First-principles data

crystal & system & method & remark & shortest edge of the pseudocubic cell [Å] & middle edge of the pseudocubic cell [Å] & longest edge of the pseudocubic cell [Å] \\
\hline
antipolar Pbca phase of ZrO$_2$ with 6.25% Ce substitution on the cation sublattice & in-plane lattice fixed to the polar phase's (111) plane at +1% biaxial strain, most stable orientation of this phase, one Zr$_{30}$Ce$_2$O$_{64}$ special quasirandom structure & LDA & not checked against measurements & 5.050 & 5.073 & 5.244 \\
tetragonal (P42/nmc) ZrO2 with Al on 6.25% of the cation sites and H on 3.12% of the anion sites & stress-free, one quasi-random Zr30Al2O62H2 cell & HSE06 & not checked against measurements; the tetragonal cell is distorted, and is tetragonal only on average & 5.064 & 5.066 & 5.220 \\
ZrO$_2$ in the antipolar Pbca structure, dual-substituted on the cation sublattice with 6.25% Ge and 6.25% Ce & unstressed, disorder represented by a single Zr$_{28}$Ge$_2$Ce$_2$O$_{64}$ quasirandom cell & r2SCAN+rVV10 & not checked against measurements & 5.049 & 5.092 & 5.249 \\
Sc/P co-substituted HfO$_2$ (monoclinic, P21/c) with cation fractions of 3.12% and 3.12%, respectively & unstressed, disorder represented by a single Hf$_{30}$ScPO$_{64}$ quasirandom cell & HSE06 & not checked against measurements & 5.132 & 5.160 & 5.339 \\
non-polar orthorhombic (Pbcn) HfO2 with N on 1.56% of the anion sites and F on 1.56% of the anion sites & σ = 0, Hf$_{32}$O$_{62}$NF supercell & r2SCAN & not checked against measurements & 4.910 & 5.226 & 5.740 \\
tetragonal P42/nmc Hf$_{0.5}$Zr$_{0.5}$O$_2$ co-doped with Ta on 12.5% of cation sites and N on 6.25% of anion sites & unstressed, disorder represented by a single Hf$_{14}$Zr$_{14}$Ta$_4$O$_{60}$N$_4$ quasirandom cell & LDA & not checked against measurements; the tetragonal cell is distorted, and is tetragonal only on average & 5.005 & 5.033 & 5.122 \\
gadolinium-doped HfO$_2$, antipolar orthorhombic phase (Pbca), 6.25% of cation sites doped, 1.56% of oxygen sites vacant as compensation & in-plane lattice fixed to the polar phase's (111) plane at 0% biaxial strain, most stable orientation of this phase, one Hf$_{30}$Gd$_2$O$_{63}$ special quasirandom structure & r2SCAN+rVV10 & not checked against measurements & 5.043 & 5.075 & 5.231 \\
Ca/Mo co-substituted ZrO$_2$ (monoclinic, P21/c) with cation fractions of 6.25% and 6.25%, respectively & unstressed, disorder represented by a single Zr$_{28}$Ca$_2$Mo$_2$O$_{64}$ quasirandom cell & r2SCAN+rVV10 & not checked against measurements & 5.126 & 5.239 & 5.278 \\
Y-doped monoclinic ZrO$_2$ (P21/c) with Y on 12.5% of cation sites and charge-compensating vacancies on 3.12% of O sites & in-plane lattice fixed to the polar phase's (001) plane at 0% biaxial strain, most stable orientation of this phase, one Zr$_{28}$Y$_4$O$_{62}$ special quasirandom structure & PBEsol & not checked against measurements & 5.090 & 5.268 & 5.323 \\
antipolar orthorhombic ZrO$_2$ (space group Pbca) in which lanthanum substitutes for 3.12% of the cations and chlorine for 1.56% of the anions & unstressed, disorder represented by a single Zr$_{31}$LaO$_{63}$Cl quasirandom cell & r2SCAN+rVV10 & not checked against measurements & 5.063 & 5.116 & 5.292 \\
monoclinic (P21/c) HfO2 with Si on 6.25% of the cation sites and Ti on 6.25% of the cation sites & stress-free, one quasi-random Hf28Si2Ti2O64 cell & HSE06 & not checked against measurements; the monoclinic phase is strongly distorted; a more distorted form of the stress-free monoclinic phase is lower & 5.087 & 5.093 & 5.320 \\
antipolar orthorhombic HfO$_2$ (space group Pbca) with an anion-site C fraction of 3.12% and a compensating O-site vacancy fraction of 3.12% & σ = 0, Hf$_{32}$C$_2$O$_{60}$ supercell & LDA & not checked against measurements & 4.979 & 5.025 & 5.154 \\
Lu-doped monoclinic HfO$_2$ (P21/c) with Lu on 6.25% of cation sites and charge-compensating vacancies on 1.56% of O sites & in-plane lattice fixed to the polar phase's (111) plane at +2% biaxial strain, most stable orientation of this phase, one Hf$_{30}$Lu$_2$O$_{63}$ special quasirandom structure & r2SCAN & not checked against measurements & 4.964 & 5.131 & 5.316 \\
o-ZrO$_2$ (Pca2₁, polar) with 1.56% of O sites vacant and uncompensated & epitaxially constrained to the polar phase's -2% biaxially strained (001) plane, in its own most stable orientation, Zr$_{32}$O$_{63}$ cell & r2SCAN+rVV10 & not checked against measurements & 4.960 & 5.165 & 5.286 \\
monoclinic (P21/c) HfO2 with Al on 12.5% of the cation sites and Mo on 6.25% of the cation sites & stress-free, one quasi-random Hf26Al4Mo2O64 cell & HSE06 & not checked against measurements & 5.074 & 5.087 & 5.314 \\
Hf$_{0.75}$Zr$_{0.25}$O$_2$ (Pbcn, SG 60) with magnesium at 3.12% of cation sites, charge neutrality being kept by oxygen vacancies at 1.56% of oxygen sites & unstressed, disorder represented by a single Hf$_{23}$Zr$_8$MgO$_{63}$ quasirandom cell & r2SCAN & not checked against measurements & 4.930 & 5.225 & 5.719 \\
polar orthorhombic (Pca21) ZrO$_2$ with Sr on 6.25% of the cation sites and compensating vacancies on 3.12% of the O sites & in-plane lattice fixed to the polar phase's (111) plane at -2% biaxial strain, most stable orientation of this phase, one Zr$_{30}$Sr$_2$O$_{62}$ special quasirandom structure & r2SCAN+rVV10 & not checked against measurements & 5.042 & 5.113 & 5.253 \\
polar orthorhombic (Pca21) HfO2 with Ca on 6.25% of the cation sites and compensating vacancies on 3.12% of the O sites & clamped to the polar phase's (111) plane at -2% biaxial strain, in its own lowest orientation, one quasi-random Hf30Ca2O62 cell & r2SCAN+rVV10 & not checked against measurements & 4.986 & 5.057 & 5.197 \\
orthorhombic Pca2₁ Hf$_{0.5}$Zr$_{0.5}$O$_2$ & in-plane lattice fixed to the polar phase's (011) plane at +2% biaxial strain, most stable orientation of this phase, one Hf$_{16}$Zr$_{16}$O$_{64}$ special quasirandom structure & LDA & not checked against measurements & 5.000 & 5.030 & 5.302 \\
gallium-doped ZrO$_2$, antipolar orthorhombic phase (Pbca), 6.25% of cation sites doped, 1.56% of oxygen sites vacant as compensation & in-plane lattice fixed to the polar phase's (001) plane at +2% biaxial strain, most stable orientation of this phase, one Zr$_{30}$Ga$_2$O$_{63}$ special quasirandom structure & r2SCAN+rVV10 & not checked against measurements & 4.942 & 5.152 & 5.366 \\
polar orthorhombic (Pca21) Hf$_{0.5}$Zr$_{0.5}$O$_2$ with Zn on 3.12% of the cation sites and compensating vacancies on 1.56% of the O sites & in-plane lattice fixed to the polar phase's (111) plane at +2% biaxial strain, most stable orientation of this phase, one Zr$_{16}$Hf$_{15}$ZnO$_{63}$ special quasirandom structure & PBEsol & not checked against measurements & 5.076 & 5.096 & 5.289 \\
Hf$_{0.5}$Zr$_{0.5}$O$_2$ in the antipolar Pbca structure, dual-substituted on the cation sublattice with 3.12% Sr and 3.12% W & unstressed, disorder represented by a single Hf$_{15}$Zr$_{15}$SrWO$_{64}$ quasirandom cell & r2SCAN & not checked against measurements & 5.039 & 5.095 & 5.255 \\
polar orthorhombic (Pca21) ZrO2 with Be on 3.12% of the cation sites and compensating vacancies on 1.56% of the O sites & clamped to the polar phase's (001) plane at -2% biaxial strain, in its own lowest orientation, one quasi-random Zr31BeO63 cell & LDA & not checked against measurements & 4.934 & 5.104 & 5.210 \\
La/V co-substituted ZrO$_2$ (monoclinic, P21/c) with cation fractions of 9.38% and 9.38%, respectively & unstressed, disorder represented by a single Zr$_{26}$La$_3$V$_3$O$_{64}$ quasirandom cell & r2SCAN+rVV10 & not checked against measurements & 5.154 & 5.209 & 5.395 \\